Calculated properties

Calculations on a surface Ir atom (bonded to 9 Ir, and to Cl of the adsorbate; 1.2 Å below the adsorbate-free surface's top heavy atom; one of 2 alike) beside intact adsorbed TaCl5 on Ir(111), with a quarter layer of O in fcc hollows (2×2) (coverage 0.98 per nm²) with r²SCAN+rVV10 (remark: at best metastable, as a reacted form is lower; a bond of the surface opens) yield a shortest bond length Ir-Ir of 2.68 Å, a longest bond length Ir-Ir of 2.75 Å and a bond length Ir-Cl (to the adsorbate) of 2.37 Å.